Calculated properties

Q: What does r²SCAN with HSE06 band edges give for a vacant Ag site in Ag3BiO3 in I4_1 (8b position, fractional coordinates 0.03, 0.59, 0.12, equilibrated with the material's decomposition products) (remark: further charges may be stable)?
A: The formation energy (charge +1, Fermi level at VBM) is 1.48 eV, the formation energy (charge 0, Fermi level at VBM) is 0.96 eV and the formation energy (charge -1, Fermi level at VBM) is 1.21 eV.

Task: estimate the HSE06 result for the (010) surface of BaP8 in P-1 (ending in P over BaP2, from the bulk band edges).
Answer: E_vac − E_VBM 4.8 eV

Task: estimate the r²SCAN result for the ZrTa2C3 (001) surface in Immm (a half layer of ZrC termination above TaC).
Answer: displacement of surface zirconium atoms away from the middle of the slab -0.16 angstrom and displacement of surface carbon atoms away from the middle of the slab -0.20 angstrom

Task: estimate the HSE06 result for a pair made of a vacant S site and Cl on the S site in molybdenite (molybdenum disulphide) in P6_3/mmc.
Answer: ε(0/-) − Ev 0.89 eV and Ec − ε(0/-) 0.55 eV

Q: What does HSE06 give for a native Ti interstitial in ordered Hf0.5Ti0.5O2 in P-1 (remark: further charges may be stable)?
A: The spectral width of the emission at T = 300 K (h⁺ capture, initial q = +3) is 0.68 eV.

Task: estimate the r²SCAN result for a pair made of Si on the Hf site and Al on the Hf site in polar orthorhombic hafnia in Pca2_1.
Answer: binding energy Eb ((Al_Hf-Si_Hf)⁰ formed from Al_Hf⁰ + Si_Hf⁰, energy released on pairing) 0.67 eV, binding energy Eb ((Al_Hf-Si_Hf)⁻ formed from Al_Hf⁻ + Si_Hf⁰, energy released on pairing) 0.68 eV and binding energy Eb ((Al_Hf-Si_Hf)³⁻ formed from Al_Hf⁻ + Si_Hf²⁻, energy released on pairing) 0.38 eV

Q: What does r²SCAN give for the CaHf2Rh3 (100) surface in P4/mmm (a half layer of Rh termination above CaHf2)?
A: The displacement of surface rhodium atoms away from the middle of the slab is -0.34 angstrom.

Q: What does r²SCAN with HSE06 band edges give for a native Sr interstitial in Sr2Zr7O16 in R-3?
A: The ε(2+/+) − Ev is 4.42 eV and the Ec − ε(2+/+) is 1.25 eV.

Task: estimate the HSE06 on a learned potential's paths result for In hopping between interstitial positions in CuAu-ordered In0.5Ga0.5P in P-4m2 (ion charge: 3, path: the easiest).
Answer: migration barrier 0.75 eV

Q: What does r²SCAN+rVV10 with HSE06 band edges give for K vacancy in K8At5Br3 in R-3m (site 18h at 0.16 0.84 0.59)?
A: The E_ZPL (electron capture, initial charge 0) is 2.39 eV, the relaxation energy E_rel (electron capture, initial charge 0) is 1.13 eV, the average phonon energy for electron capture in charge state 0 is 11 meV, the Huang–Rhys factor (lower bound) for electron capture in the 0 charge state is 100.8, the configuration-coordinate crossing-point barrier for electron capture by the 0 charge state is 0.35 eV and the Eem (radiative e⁻ capture, initial charge 0) is 1.26 eV.

Task: estimate the HSE06 result for the NiTi2O5 (001) surface in Cmcm (O termination above TiO, from the bulk band edges).
Answer: E_vac − E_CBM 3.6 eV

Q: What does r²SCAN give for the (010) surface of Cu2ZnSnSe2S2 in Fmm2 (ending in ZnSnS2 over Se, from the bulk band edges)?
A: The E_vac − E_VBM is 5.2 eV.

Q: What does r²SCAN give for the SrCuP (10-11) surface in P6_3/mmc (a half layer of Sr termination above Cu)?
A: The surface energy γ is 0.9 J/m².

Task: estimate the HSE06 result for Zn on Si's site next to a vacancy of Si in diamond cubic Si in Fd-3m.
Answer: binding energy Eb ((Zn_Si-Vac_Si)⁰ formed from Zn_Si⁰ + Vac_Si⁰, energy released on pairing) 2.37 eV, binding energy Eb ((Zn_Si-Vac_Si)⁻ formed from Zn_Si⁻ + Vac_Si⁰, energy released on pairing) 2.02 eV and binding energy Eb ((Zn_Si-Vac_Si)²⁻ formed from Zn_Si²⁻ + Vac_Si⁰, energy released on pairing) 1.69 eV

Task: estimate the RPA+ on r²SCAN's orbitals result for Cu hopping between interstitial positions in monoclinic zirconium dioxide (charge state +2, unpaired electrons: 1) (remark: this method missed its lab check).
Answer: Em (3D) 3.14 eV

Q: What does r²SCAN give for the Ir3Ge7 (110) surface in Im-3m (a half layer of Ge termination above IrGe)?
A: The mean of the two principal surface stresses (tension positive) is 1.0 N/m.

Q: What does r²SCAN give for the BiMoO4F (11-1) surface in C2/m (O termination above Mo, O and 2 O)?
A: The mean of the two principal surface stresses (tension positive) is 0.1 N/m.

Q: What does DD-RSH-CAM give for Te on the As site in Ti2Ru3As2 in R3m (3a (0, 0, 0.74)) (remark: further charges may be stable)?
A: The ε(+/0) − Ev is 0.57 eV and the Ec − ε(+/0) is 0.00 eV.

Q: What does r²SCAN give for the Sc3AlO6 (11-20) surface in R-3 (a half layer of Sc termination above O)?
A: The displacement of surface scandium atoms away from the middle of the slab is -0.23 angstrom.

Q: What does DD-RSH-CAM give for interstitial Ta in HoTaO4 in C2/c (remark: further charges may be stable; 4f levels left out)?
A: The ε(0/-) − Ev is 5.47 eV and the Ec − ε(0/-) is 1.50 eV.

Task: estimate the r²SCAN+rVV10 result for NaUO3Cl in P2_1/m.
Answer: ionization potential of the 2D sheet 7.79 eV, E_vac − E_CBM (monolayer) 5.51 eV, out-of-plane distance between a layer's outermost nuclei 6.65 angstrom, bulk interlayer spacing 8.65 angstrom and shortest interlayer contact 3.29 angstrom

Q: What does r²SCAN give for the Mo3S4 (10-1) surface in P-1 (2 S termination above Mo)?
A: The surface energy γ is 1.0 J/m².

Q: What does r²SCAN with HSE06 band edges give for a native Se interstitial in HgBeSe2 in I-42d (at the chemical potential limit most favorable to the defect)?
A: The defect formation energy with EF halfway between the VBM and CBM is 2.29 eV.

Task: estimate the r²SCAN with HSE06 band edges result for a vacant Ga site in chalcopyrite Ga0.5Al0.5As.
Answer: zero-phonon energy for hole capture at a centre of charge -3 1.22 eV, lattice reorganization energy λ (h⁺ capture, initial q = -3) 0.16 eV, ⟨ħω⟩ (h⁺ capture, initial q = -3) 28 meV, Huang–Rhys factor (lower bound) for hole capture in the -3 charge state 5.8, classical NMP hole-capture barrier (initial charge state -3) 1.73 eV and PL peak position for radiative hole capture by the -3 charge state 1.06 eV

Task: estimate the r²SCAN+rVV10 with HSE06 band edges result for N on the S site in CsSmSiS4 in P2_12_12_1 (4a (0.11, 0.25, 0.85)) (remark: 4f levels left out).
Answer: ε(+/0) − Ev 0.94 eV, Ec − ε(+/0) 2.88 eV, ε(0/-) − Ev 1.21 eV and Ec − ε(0/-) 2.61 eV

Q: What does r²SCAN with HSE06 band edges give for Y on the Cd site in B1 cadmium sulphide (at the chemical potential limit most favorable to the defect) (remark: Its formation energy is below zero at every Fermi level, so either the crystal takes up this defect in bulk, or a competing phase that would limit it isn't listed)?
A: The formation energy (charge +1, Fermi level at VBM) is -1.60 eV and the formation energy (charge 0, Fermi level at VBM) is -0.37 eV.

Task: estimate the r²SCAN result for the Sc6SiTe5 (10-1) surface in C2/m (Sc termination above Sc4SiTe5).
Answer: surface energy γ 0.5 J/m²

Task: estimate the HSE06 result for the Ca3Al2N4 (100) surface in P2_1/c (Ca termination above N, from the bulk band edges).
Answer: E_vac − E_CBM 0.7 eV

Task: estimate the r²SCAN+rVV10 result for the La3MgBi5 (10-10) surface in P6_3/mcm (La termination above Bi).
Answer: displacement of surface lanthanum atoms away from the middle of the slab -0.31 angstrom

Task: estimate the r²SCAN with HSE06 band edges result for a native O interstitial in inverse spinel zinc orthostannate in Imma.
Answer: luminescence band width at 300 K for capture of an electron by the defect with charge +1 0.67 eV

Task: estimate the r²SCAN result for Br hopping between interstitial positions in zincblende zinc(II) selenide (charge state +1).
Answer: Em (3D) 0.66 eV

Task: estimate the r²SCAN result for the Ba2LaSbO6 (11-20) surface in R-3 (a half layer of O termination above O, from the bulk band edges).
Answer: E_vac − E_VBM 6.0 eV